{"formula": "MoO5P", "sg": "No. 85", "case": "V_O^0 center (1-fold site), supercell size: 28 atoms", "xc": "r2SCAN meta-GGA", "mean outward displacement of first-shell atoms from the defect site [Å]": 0.514, "maximum host-atom displacement [Å]": 0.514}
{"formula": "cubic Mg2Sn", "case": "Sn_Mg^0 center, supercell size: 24 atoms", "xc": "DFT (PBE)", "near-Fermi-level density of states (DOS, window half-width ≈ 0.4 eV) [states/eV per atom]": 0.162}
{"formula": "CoFe", "case": "thin film exposing the (100) face, approximately 8 Å thick, with Ru on the outermost Fe sites", "xc": "DFT (PBE)", "remark": "doubtful", "near-Fermi-level density of states (DOS, window half-width ≈ 0.2 eV) [states/eV per atom]": 1.007, "spin polarization P close to the Fermi level [%]": -45.69}
{"formula": "AsGePZn(11-20) surface", "sg": "No. 160", "case": "slab thickness = 4.0 Å", "xc": "DFT (PBE)", "average nearest-neighbor distance [Å]": 2.337, "separation of the film's two opposite outermost atomic planes [Å]": 2.914, "minimum nearest-neighbour distance [Å]": 2.269}
{"formula": "O2Si", "sg": "No. 1", "case": "V_O^0 center (site 1 of 8), supercell size: 24 atoms, chemical potential limit: Si-rich", "xc": "MACE-MPA-0 (machine-learned potential)", "ΔEf [eV]": 1.7}
{"formula": "GaInS2(100) surface", "sg": "No. 31", "case": "slab thickness = 5.7 Å", "xc": "DFT (PBEsol)", "remark": "doubtful", "average nearest-neighbor distance [Å]": 2.298, "minimum nearest-neighbour distance [Å]": 2.153}
{"formula": "N2ScY", "sg": "No. 123", "xc": "r2SCAN meta-GGA", "computed largest energy gap near the Fermi level [eV]": 0.439, "computed gap between the highest occupied and lowest unoccupied levels [eV]": 0.439}
{"formula": "Al3Ga2InN6", "sg": "No. 1", "case": "V_N^0 center (site 1 of 6), supercell size: 24 atoms", "xc": "HSE06 hybrid DFT", "remark": "doubtful: the k-mesh, or the interpolation on it, may be too coarse", "computed largest energy gap near the Fermi level [eV]": 1.868, "net spin magnetic moment per cell [μ_B]": 0.995, "highest spin magnetic moment among all atomic sites [μ_B]": 0.149}